{"compound": "non-crystalline Ga2O3", "system": "O atom (bonded to 3 Ga; to 4 Ga without the defect; 3.20 Å from the defect) at interstitial H (charge -1; as a hydroxyl; nearest metals Ga at 2.0 Å, Ga at 2.5 Å, Ga at 2.5 Å, Ga at 3.1 Å and Ga at 3.7 Å)", "method": "r2SCAN", "remark": "not checked against measurements; a learned potential made the glass; metals trap two of the electrons, and in HSE06 such forms are almost never as stable as charge +1; without the cell's charged background, about 0.2 eV higher per unit of positive charge; with the core hole its sign may differ", "initial-state oxygen 1s core-electron binding energy minus its mean value in the film without defects [eV]": 0.41, "initial-state contribution to the O 1s binding energy shift, referenced to the same atom with no defect present [eV]": -0.28}
{"compound": "amorphous 1:1:4 indium-gallium-zinc oxide", "system": "O atom (bonded to 2 Ga and 2 Zn; to 2 Ga and 1 Zn without the defect; 3.41 Å from the defect) at an O vacancy holding two H (charge 0; as two H on metals; the missing O was bonded to 2 Ga and 1 Zn; nearest metals Zn at 1.9 Å, Ga at 1.9 Å, Ga at 2.1 Å, Ga at 3.0 Å and Ga at 3.1 Å)", "method": "r2SCAN", "remark": "not checked against measurements; a learned potential made the glass; includes a lasting rearrangement of the glass; with the core hole its sign may differ", "initial-state oxygen 1s core-electron binding energy minus its mean value in the film without defects [eV]": -0.04, "initial-state contribution to the O 1s binding energy shift, referenced to the same atom with no defect present [eV]": -0.32}
{"compound": "amorphous 5:1:3 indium-gallium-zinc oxide", "system": "O atom (bonded to 1 In, 1 Ga and 2 Zn; 2.55 Å from the defect) at an O vacancy holding one H (charge +1; as H on metal; the missing O was bonded to 3 In and 1 Ga; nearest metals Ga at 1.8 Å, In at 2.2 Å, In at 2.3 Å, In at 2.3 Å and In at 3.4 Å)", "method": "r2SCAN", "remark": "not checked against measurements; a learned potential made the glass; without the cell's charged background, about 0.2 eV higher per unit of positive charge; with the core hole its sign may differ", "initial-state oxygen 1s core-electron binding energy minus its mean value in the film without defects [eV]": 0.20, "initial-state contribution to the O 1s binding energy shift, referenced to the same atom with no defect present [eV]": 0.29}
{"compound": "reduced-density amorphous InGaZnO4 (ρ = 5.53 g cm⁻³)", "system": "O atom (bonded to 2 In and 1 Zn; 3.95 Å from the defect) at an O vacancy holding one H (charge +1; as H on metal; the missing O was bonded to 2 In and 1 Zn; nearest metals In at 2.1 Å, In at 2.1 Å, Zn at 2.7 Å, Zn at 3.6 Å and Zn at 3.6 Å)", "method": "r2SCAN", "remark": "not checked against measurements; a learned potential made the glass; without the cell's charged background, about 0.2 eV higher per unit of positive charge; with the core hole its sign may differ", "initial-state oxygen 1s core-electron binding energy minus its mean value in the film without defects [eV]": -0.56, "initial-state contribution to the O 1s binding energy shift, referenced to the same atom with no defect present [eV]": 0.07}